Simulation summary

1. AlPO4 (Cmmm): a fit to the RPA's screening (on r2SCAN's bands) inverse screening radius 1.57 Å⁻¹
2. RbTlI₄ (Pnna): HSE06 enthalpy of formation -0.82 eV/atom
3. Cu₂ZnAs₂ (P1): r2SCAN+rVV10 enthalpy of formation -0.06 eV/atom
4. MgFe₇V₄O₁₆ (P2/m): r²SCAN B0 196 GPa
5. ZnSi₂O₅ (P2₁/c): r²SCAN magnetization M 0.00 μB per atom
6. CrMnFeC (102) (Pna2₁): r²SCAN surface formation energy 2.29 J m⁻²
7. Fe₂GaO₄ (P4₁22): HSE06 computed E_gap 1.76 eV
8. ScCr₂As₂ (Cmcm): r2SCAN+rVV10 ρ_calc 5.79 g/cc, formation energy with respect to competing phases 121 meV per atom, cohesion energy 4.25 eV/atom, DOS at EF 0.48 per eV per atom
9. Y₂CoRu₂ (Cmce): r²SCAN modulus of elasticity in shear 25 GPa, elastic modulus 70 GPa
10. magnesium metaborate (010) (P2₁/c): r²SCAN surface formation energy 1.18 J m⁻²
11. pentahydrite (MgSO₄·5H₂O): r2SCAN+rVV10 B0 41 GPa
12. Li3Sc5W12Si16 (P1): PBEsol atomic volume 15.1 Å³ per atom